Calculated properties

Calculations on monoclinic MnNiSb₂S₆ (C2, monoclinic) with rev-vdW-DF2 yield a formation energy from the elements of -0.3 eV/atom.
With r²SCAN, we obtain for ZrHfCN (Cm) (+1% biaxial strain in the (010) plane) a mean atomic volume of 12 Å3/atom.
Calculations on orthorhombic Hf₄CN₃ (Cmmm, orthorhombic) with PBE yield a mean atomic volume of 12 Å3/atom.
With HSEsol, we obtain for Ag2SnPbI6 (P4/m) a calculated band gap Eg of 0.6 eV.
With revTPSS, we obtain for cubic PdCd₃ (Pm3̄m, cubic) (-1.5% uniaxial strain along [001]) a D(E) averaged from about 0.2 eV below to about 0.2 eV above EF of 0.302 states/eV per atom and an average electron speed at the Fermi level of 11.91 10⁵ m/s.
Calculations on rhombohedral ordered PdSe₀.₇₅S₁.₂₅ (R3, rhombohedral) (+2% biaxial strain in the (10-10) plane) with PBEsol yield a mean atomic volume of 18 Å3/atom.
Calculations on zinc blende CdTe (+1.2% uniaxial strain along [110]) with r²SCAN yield an electron effective mass of 0.09 m_0. In the lab, unstrained CdTe (F-43m) shows an electron mass of 0.11 m_e (density-of-states).
Calculations on trigonal ordered HfS₀.₅SeTe₀.₅ (P3m1, trigonal) (at 2 GPa) with PBE+D3(BJ) yield a D(E) averaged from about 0.2 eV below to about 0.2 eV above EF of 0.215 states/eV per atom.